Computed values

compound; system; functional; potential energy over the perfect crystal's (at 7.58 fs) [eV]; potential energy over the perfect crystal's (at 10.78 fs) [eV]; potential energy over the perfect crystal's (at 15.81 fs) [eV]; potential energy over the perfect crystal's (at 23.96 fs) [eV]; potential energy over the perfect crystal's (at 33.9 fs) [eV]; potential energy over the perfect crystal's (at 50.28 fs) [eV]
Sb2Te3; Sb primary knock-on atom (PKA), tetradymite-type (R-3m), 6-fold Te coordination of the PKA, 140 atoms, 0 K, r2SCAN+rVV10 lattice constants, PKA direction [-1 0.13 0.87 0.07] in four-index hexagonal notation, 18° from the nearest PKA→neighbour bond vector, passing 0.9 Å from the Te atom 2.8 Å along its path, one run with E_PKA = 32.6 eV; r2SCAN molecular dynamics; 1.00; 2.57; 7.54; 13.81; 5.17; 6.27